First-principles data

At the GGA-PBE level, trigonal Ti3CN2(10-10) surface in P-3m1 (10.5 Å film) shows a mean NN distance of 2.021 Å, a distance between the top and bottom atomic planes of the slab of 9.227 Å and a shortest interatomic contact of 1.895 Å.
At the GGA-PBEsol level, tetragonal KLaTi2O6(100) surface in I-42m (8.2 Å film) shows a mean NN distance of 1.994 Å, a distance between the top and bottom atomic planes of the slab of 7.517 Å and a shortest interatomic contact of 1.765 Å.
According to LDA, monoclinic PdNiGeSi(010) surface in P2_1/m (5.1 Å film) (remark: doubtful: it includes the strain energy of another functional's geometry) has a γ_surf of 1.8 J/m².
At the GGA-PBEsol level, Ti substituting for Zr in HfZrVN3 in P3m1 (1 in 4) (remark: doubtful) shows a ΔV/V (per-atom volumes) of -1.486 %.
At the GGA-PBEsol level, Ca3Ag3P2As in P-62m (remark: doubtful) shows a Voigt–Reuss–Hill shear modulus of 45.93 GPa, a Young's modulus E in the Hill approximation of 114.5 GPa, an elastic stiffness constant C11 of 131.0 GPa, an elastic stiffness constant C12 of 40.49 GPa, an elastic stiffness constant C13 of 50.57 GPa and an elastic stiffness constant C33 of 134.6 GPa.
At the PBE+D3(BJ) level, an isolated sheet of orthorhombic ZrTiN2I2 in Pmm2 (2 layers) shows a computed electronic band gap of 0.3 eV.
According to PBEsol+D3(BJ), neutral As_i in rhombohedral Ga2PAs in R3m (32-atom cell) (remark: doubtful) has a total spin moment per cell of 0.109 Bohr magnetons and a max. atomic spin moment m_s of 0.048 Bohr magnetons.
At the LDA level, Mo substituting for W (next to 3 S and 3 Se) in W2SSe3 in P3m1 (1 in 8) shows a computed largest energy gap near the Fermi level of 0.825 eV and a computed highest occupied to lowest unoccupied eigenvalue gap of 0.825 eV.